{"compound": "tetragonal GaIn3Te4", "space_group": "I422", "system": "uniaxial strain ε = -2.4% along [001]", "method": "PBEsol", "mean lateral strain ε_lat [%]": 0.732}
{"compound": "O3-CoNaO2", "system": "uniaxial strain ε = -3% along [0001]", "method": "PBEsol", "mean lateral strain ε_lat [%]": 0.592}
{"compound": "rhombohedral ZnSiO3", "space_group": "R32", "system": "uniaxial strain ε = +1.2% along [0001]", "method": "PBE", "mean lateral strain ε_lat [%]": -0.218}
{"compound": "TmZrSb", "space_group": "I4/mmm", "system": "+2.4% uniaxial strain along [110]", "method": "PBEsol", "mean lateral strain ε_lat [%]": -0.347}
{"compound": "trigonal VTiBa2S6", "space_group": "P-3m1", "system": "uniaxial strain ε = +1.5% along [11-20]", "method": "PBEsol", "mean lateral strain ε_lat [%]": -0.368}
{"compound": "trigonal MgCd2Se3", "space_group": "P3m1", "system": "uniaxial strain ε = +3% along [1-100]", "method": "PBEsol", "mean lateral strain ε_lat [%]": -1.067}
{"compound": "rhombohedral GaInS3", "space_group": "R-3", "system": "uniaxial strain ε = +1.5% along [0001]", "method": "PBE", "mean lateral strain ε_lat [%]": -0.343}
{"compound": "Mn3Fe3GaBi", "space_group": "P-6m2", "system": "-3% uniaxial strain along [0001]", "method": "PBE", "mean lateral strain ε_lat [%]": 0.956}
{"compound": "hexagonal WSeTe", "space_group": "P63mc", "system": "uniaxial strain ε = +1% along [11-20]", "method": "PBE+D3(BJ)", "mean lateral strain ε_lat [%]": -0.166}
{"compound": "Na5LiSe6", "space_group": "P-62m", "system": "-1.6% uniaxial strain along [001]", "method": "PBEsol", "mean lateral strain ε_lat [%]": 0.382}
{"compound": "Zr2OsCu", "space_group": "P4/mmm", "system": "-0.8% uniaxial strain along [110]", "method": "PBE", "mean lateral strain ε_lat [%]": 0.292}
{"compound": "HfO2", "space_group": "P42/nmc", "system": "-1% uniaxial strain along [001]", "method": "PBEsol", "mean lateral strain ε_lat [%]": 0.114}
{"compound": "tetragonal AlIn2ScN4", "space_group": "P4mm", "system": "uniaxial strain ε = +1.6% along [110]", "method": "PBE", "mean lateral strain ε_lat [%]": -0.474}
{"compound": "rhombohedral Ga5P3As2", "space_group": "R3m", "system": "uniaxial strain ε = +0.5% along [0001]", "method": "PBEsol", "mean lateral strain ε_lat [%]": -0.092}
{"compound": "GaAlSb2", "space_group": "P-4m2", "system": "+1% uniaxial strain along [110]", "method": "PBE", "mean lateral strain ε_lat [%]": -0.302}
{"compound": "tetragonal InRuZrMg", "space_group": "P4mm", "system": "uniaxial strain ε = +1.5% along [110]", "method": "PBEsol", "mean lateral strain ε_lat [%]": -0.560}
{"compound": "tetragonal Al4CuNi3", "space_group": "P4/mmm", "system": "uniaxial strain ε = +1.5% along [001]", "method": "PBEsol", "mean lateral strain ε_lat [%]": -0.517}
{"compound": "hexagonal ScYO3", "space_group": "P63/mmc", "system": "uniaxial strain ε = +0.8% along [1-100]", "method": "PBE", "mean lateral strain ε_lat [%]": -0.268}
{"compound": "trigonal Zn2CdMgS4", "space_group": "P3m1", "system": "uniaxial strain ε = -0.75% along [11-20]", "method": "PBE", "mean lateral strain ε_lat [%]": 0.167}
{"compound": "CdI2-type SnSe2", "system": "uniaxial strain ε = -2.25% along [1-100]", "method": "PBE+D3(BJ)", "mean lateral strain ε_lat [%]": 0.727}
{"compound": "BaZrO2", "space_group": "R3m", "system": "-1% uniaxial strain along [0001]", "method": "PBE", "mean lateral strain ε_lat [%]": 0.140}
{"compound": "trigonal Cd2SeTe", "space_group": "P3m1", "system": "uniaxial strain ε = -2% along [1-100]", "method": "PBEsol", "mean lateral strain ε_lat [%]": 0.699}
{"compound": "trigonal Bi8Se3S", "space_group": "P3m1", "system": "uniaxial strain ε = +0.8% along [0001]", "method": "PBE", "mean lateral strain ε_lat [%]": -0.229}
{"compound": "PbFCl-type BaFBr", "system": "uniaxial strain ε = -2.4% along [110]", "method": "PBEsol", "mean lateral strain ε_lat [%]": 0.811}